{"compound": "Mg₄In₃Ga", "space_group": "P4/mmm", "method": "HSE12", "DOS near EF (about ±0.2 eV) [states/eV per atom]": 0.305}
{"compound": "Bi3AsSe2", "space_group": "C2/c", "system": "(010) surface, 6.9 Å film", "method": "DFT (r2SCAN)", "remark": "doubtful", "DOS near EF (about ±0.2 eV) [states/eV per atom]": 0.377}
{"compound": "La₂SeSTe₄", "space_group": "Amm2", "system": "nanosheet, 2-layer", "method": "DFT (r2SCAN)", "DOS near EF (about ±0.2 eV) [states/eV per atom]": 0.162}
{"compound": "SrHfIr2Al", "space_group": "I-4m2", "system": "(100) surface, 8.5 Å film", "method": "hybrid DFT (HSE06)", "DOS near EF (about ±0.2 eV) [states/eV per atom]": 0.406}
{"compound": "InAu₂Sb(112̄0) slab", "space_group": "P6̄m2", "system": "6.5-Å-thick slab", "method": "hybrid DFT (HSE06)", "remark": "doubtful", "DOS near EF (about ±0.2 eV) [states/eV per atom]": 0.333}
{"compound": "Zr₂Ti₃Ge₄(010) slab", "space_group": "P2₁/c", "system": "6.9-Å-thick slab", "method": "hybrid DFT (HSE06)", "DOS near EF (about ±0.2 eV) [states/eV per atom]": 0.562}
{"compound": "Zr₃C", "system": "(112̄0)-oriented film, thickness ≈ 8 Å, Ta substituted for the outermost Zr", "method": "vdW-DF3-opt2", "DOS near EF (about ±0.2 eV) [states/eV per atom]": 1.175}
{"compound": "RuNiCuAl₂(110) slab", "space_group": "I4mm", "system": "6.3-Å-thick slab", "method": "AM05", "DOS near EF (about ±0.2 eV) [states/eV per atom]": 0.558}